First-principles data

r2SCAN+rVV10 run on amorphous Se0.55Ge0.31As0.14 (remark: a learned potential made the glass; its conductivities tend to be high) finished: Cahill-Pohl lower limit to the thermal conductivity at 300 K = 0.32 W/(m·K), high-temperature minimum thermal conductivity (Cahill model) = 0.32 W/(m·K), vL = 2.55 km s⁻¹, transverse sound velocity = 1.43 km s⁻¹
r2SCAN+rVV10 run on amorphous In0.46Sn0.24Zn0.2Ga0.1O1.52 (remark: a learned potential made the glass) finished: Cahill-Pohl lower limit to the thermal conductivity at 300 K = 0.90 W/(m·K), high-temperature minimum thermal conductivity (Cahill model) = 1.0 W/(m·K), vL = 4.98 km s⁻¹, transverse sound velocity = 2.47 km s⁻¹
r2SCAN+rVV10 run on amorphous In0.56W0.17Al0.15Si0.12O1.81 (remark: a learned potential made the glass) finished: Cahill-Pohl lower limit to the thermal conductivity at 300 K = 0.83 W/(m·K), high-temperature minimum thermal conductivity (Cahill model) = 0.91 W/(m·K), vL = 4.61 km s⁻¹, transverse sound velocity = 2.32 km s⁻¹
r2SCAN+rVV10 run on amorphous Ge0.49Se0.39Sb0.12 (remark: a learned potential made the glass; its conductivities tend to be high) finished: Cahill-Pohl lower limit to the thermal conductivity at 300 K = 0.39 W/(m·K), high-temperature minimum thermal conductivity (Cahill model) = 0.40 W/(m·K), vL = 3.04 km s⁻¹, transverse sound velocity = 1.68 km s⁻¹